Computed values

NbTa2W3 (No. 123)
functional: hybrid DFT (HSE06)
theoretical band gap Eg: 0.00 eV